Computed values

formula, space group, functional, remark, "energy of mixing ΔE_mix (reference states: CdHg₅Te₆ and ZnHg₅Te₆, both in space group P1) [meV per atom]"
ZnCdHg₁₀Te₁₂, #1, PBEsol+D3, doubtful: it includes the strain energy of another functional's geometry, 0.628